Simulation summary

We ran r2SCAN meta-GGA on Cr₂O₃F (space group No. 38) and found that its shear modulus G is 101 GPa and its E-modulus is 261 GPa.
We ran r2SCAN meta-GGA on Sc₃HfN₄ (space group No. 194) and found that its net magnetic moment μ is 0.00 μB per atom.